formula & space group & case & method & result \\
\hline
NiPtZn$_3$ & #15 & (001)-oriented surface, 6.4 Å film & r2SCAN+rVV10 & average DOS within approximately ±0.2 eV of the Fermi level 0.459 states/eV per atom \\
In$_3$Mg$_3$Pt$_2$Rh & #189 & (10$\bar{1}$0)-oriented surface, 20.0 Å film & HSE12 & average DOS within approximately ±0.2 eV of the Fermi level 0.343 states/eV per atom \\
In$_3$MgY$_4$ & #139 & (100)-oriented surface, 5.2 Å film & PBEsol & average DOS within approximately ±0.2 eV of the Fermi level 1.288 states/eV per atom \\
RuB (ruthenium monoboride) & #187 & (11$\bar{2}$0)-oriented surface, 9.9 Å film & WC & average DOS within approximately ±0.2 eV of the Fermi level 0.467 states/eV per atom \\
CaPt$_2$Y & - & (110) thin film, about 10 Å thick (on the ordered crystal's own axes) & r2SCAN & average DOS within approximately ±0.2 eV of the Fermi level 0.461 states/eV per atom \\
AgSbSn$_2$ & #166 & - & PBEsol & average DOS within approximately ±0.2 eV of the Fermi level 0.426 states/eV per atom; average electron speed at the Fermi level 9.523 10⁵ m/s; Voigt–Reuss–Hill shear modulus 15.85 GPa; isotropic Young's modulus in the Voigt–Reuss–Hill (VRH) scheme 43.80 GPa; elastic stiffness c11 84.69 GPa; elastic stiffness c12 45.71 GPa \\
Co$_2$NiW & #139 & (100)-oriented surface, 7.2 Å film & r2SCAN & average DOS within approximately ±0.2 eV of the Fermi level 1.375 states/eV per atom \\
AuBaGa$_2$Mg & #44 & (010)-oriented surface, 11.4 Å film & optB88-vdW & average DOS within approximately ±0.2 eV of the Fermi level 0.605 states/eV per atom \\
tolbachite (copper(II) chloride) & - & 2D sheet, 2 layers & LDA & average DOS within approximately ±0.2 eV of the Fermi level 0.981 states/eV per atom; spin polarisation near the Fermi level -4.49 %; maximum local spin moment 0.108 μ_B \\
In$_6$Ir$_4$Sr & #121 & (001)-oriented surface, 10.0 Å film & MS0 & average DOS within approximately ±0.2 eV of the Fermi level 0.789 states/eV per atom \\
D019 Ir$_3$W & - & (10$\bar{1}$0)-oriented surface, 9.5 Å film & r2SCAN & average DOS within approximately ±0.2 eV of the Fermi level 0.567 states/eV per atom \\
Pd4AuIn & C2/m & - & vdW-DF-C09 & average DOS within approximately ±0.2 eV of the Fermi level 0.448 states/eV per atom \\